DFT results

crystal  case  method  mean count of surface attachment bonds [per molecule]  mean S_ads–Ir_surf bond length [angstrom]
clean iridium (111) surface  ordered monolayer of the thiol C2H6S (R-SH → RS* + ½ H2, R = ethyl), coverage 4.49 molecules nm⁻², 2 per surface cell  rev-vdW-DF2  2.5  2.45